DFT results

rock-salt MgO with 1 B for Mg and 1 Li for Mg in 16 formula units, lowest arrangement found, stress-free, space group Cm | r2SCAN+rVV10 (remark: not checked against measurements) | largest displacement of O from its ideal site: 0.35 Å